First-principles data

[r²SCAN+rVV10] a-SiCN:H with 39 at.% H (modeled as Si36N22C28H54), reaction Si-CH3 + CH3OH → Si-OCH3 + CH4 of one molecule with one Si-CH3 bond, at one 1.86 Å bond picked for a low product, with the attacked Si bonded to 1 H, 2 N and 1 C, and the leaving C to 3 H and 1 Si at angles of 105°, 107° and 120° to the bond, with the molecule beside it, before it reacts (remark: the glass is a bond-switching model): distance from the attacked Si to the leaving C = 1.85 Å, distance from the attacked Si to the molecule's O = 4.42 Å, distance from the molecule's O to the transferred H = 0.98 Å, distance from the leaving C to the transferred H = 3.34 Å
[r²SCAN+rVV10] a-SiC:H (42 at.% H, Si40C44H60), reaction Si-CH3 + HF → Si-F + CH4 of one molecule with one Si-CH3 bond, at one 1.88 Å bond picked as typical, with the attacked Si bonded to 1 H and 3 C, and the leaving C to 3 H and 1 Si at angles of 109°, 111° and 115° to the bond, with the molecule beside it, before it reacts (remark: the glass is a bond-switching model): distance from the attacked Si to the leaving C = 1.88 Å, distance from the attacked Si to the molecule's F = 3.30 Å, distance from the molecule's F to the transferred H = 0.97 Å, distance from the leaving C to the transferred H = 3.96 Å